free-standing Hf0.5Zr0.5O2 slab (parent phase: monoclinic P21/c, orientation: (011), cation layers: 8), Hf and Zr planes interleaved one by one, -1.5% applied biaxial strain, both faces bare; r2SCAN+rVV10 (remark: the same calculation in HSE06 missed its lab check; the k-mesh can miss a band edge); depth of the bulk valence band maximum below the higher of the two surface vacuum levels: 7.35 eV; ionization energy from the bulk VBM at the surface with the lower vacuum level: 7.22 eV
free-standing ZrO2 slab (parent phase: monoclinic P21/c, orientation: (101), cation layers: 8), clean slab; HSE06 on r2SCAN+rVV10 geometries (remark: this method missed its lab check; the k-mesh can miss a band edge); E_vac − E_VBM(bulk) averaged over both surfaces: 6.86 eV
free-standing (110) slab of polar orthorhombic (Pca21) HfO2 with 8 cation layers, polar c axis, coverage of 1 NH3 per 36 Å² on each face; r2SCAN+rVV10 (remark: the same calculation in HSE06 missed its lab check; sensitive to the arrangement of H; the k-mesh can miss a band edge); E_vac − E_VBM(bulk) averaged over both surfaces: 6.33 eV